Calculated properties

r2SCAN+rVV10 gives the reaction [C5H4N]* + MoF6 → F* + [C5H4N]MoF5* at a full inhibitor layer of pyridine (bound by pyridine → C5H4N* + ½ H2; 4.6 per nm²) on clean Mo(110) surface (1.54 nm² cell) (remark: not checked against measurements) a reaction energy with the products still adsorbed, referenced to the separated reactants of -1.75 eV.
rev-vdW-DF2//r2SCAN+rVV10 predicts that the reaction Hf(NMe2)4 → Hf(NMe2)3* + NMe2* (Hf(NMe2)4 = tetrakis(dimethylamido)hafnium) at a full inhibitor layer of aniline (bound by aniline → C6H6N* + ½ H2; 2.7 per nm²), less one molecule per cell, on bare W(110) (1.48 nm² cell) (remark: not checked against measurements) has a reaction energy with the products still adsorbed, referenced to the separated reactants of 0.12 eV.